Simulation summary

crystal  space group  case  theory  remark  result
(10-10) NiMn$_{3}$ surface  P6$_{3}$/mmc, #194  8.5 Å thick layer  r2SCAN meta-GGA  -  WF 4.85 eV
EuIrAl4Si2  P4/mmm  Sr substituting for Eu, 1 in 4  SevenNet-0 (machine-learned potential)  -  ΔE$_{sub}$ 0.47 eV
(100) FeSrB surface  P4/nmm, #129  5.5 Å thick layer  optB88-vdW  -  net spin moment 0.24 Bohr magnetons per atom
AuHf$_{4}$C$_{2}$S  P-6m2, #187  neutral S monovacancy, calculated in a cell of 32 atoms  HSE06 hybrid DFT  -  DOS within ~0.4 eV of E$_{F}$ 0.382 states/eV per atom
TiSi2  P3212  Bi substituting for Si, 1 in 18  DFT (PBEsol)  -  ΔE$_{sub}$ 2.08 eV
TiZr$_{4}$N$_{5}$  I4/m, #87  neutral N self-interstitial, calculated in a cell of 30 atoms  HSE06 hybrid DFT  -  DOS within ~0.4 eV of E$_{F}$ 0.278 states/eV per atom
alpha-SnO  -  Si at the Sn position, 1 out of 16  r2SCAN+rVV10  -  ΔE$_{sub}$ 0.26 eV
SrCaMg8Ge6  I4/mmm  -  DFT (PBEsol)  -  formation energy from the elements -0.39 eV/atom
FeCrY$_{2}$  R3m, #160  Mn at the Cr position, 1 out of 7  DFT-LDA  -  DOS within ~0.4 eV of E$_{F}$ 1.165 states/eV per atom
(100) Ga$_{2}$Mn$_{2}$Sc$_{2}$C surface  C2/m, #12  13.0 Å thick layer  r2SCAN meta-GGA  doubtful: the cells may be in different spin or electronic states, so their differences needn't come from the stated change  WF 4.09 eV
CrRu3  P63/mmc  (10-10) surface, 11.5 Å film  rev-vdW-DF2  -  DOS within ~0.2 eV of E$_{F}$ 1.145 states/eV per atom
(11-20) Zn$_{3}$CdSe$_{2}$Te$_{2}$ surface  R3m, #160  6.3 Å thick layer  DFT (PBEsol)  -  γ$_{surf}$ 0.35 J/m2